DFT results

Calculations on ScUPo3 (#63) with r2SCAN+rVV10 yield an ωp of 0.71 eV, a √⟨v_F²⟩ of 2.63 ×10⁵ m/s, an interconnect figure of merit ρλ of 272 ×10⁻¹⁶ Ω m², a min. plasma freq. of 0.51 eV, a ħω_p (max) of 0.99 eV and a ρλ product along the best axis of 147 ×10⁻¹⁶ Ω m².

Calculations on Al2Zr6S (#14) with DFT-r2SCAN yield an ωp of 1.69 eV, a √⟨v_F²⟩ of 1.66 ×10⁵ m/s, an interconnect figure of merit ρλ of 31.3 ×10⁻¹⁶ Ω m², a min. plasma freq. of 1.35 eV, a ħω_p (max) of 1.98 eV and a ρλ product along the best axis of 23.5 ×10⁻¹⁶ Ω m².